{"formula": "CrNiP(001) slab", "sg": "Pnma, orthorhombic", "case": "outermost layer Cr, subsurface P", "xc": "r2SCAN meta-GGA", "specific surface energy [J/m²]": 1.9}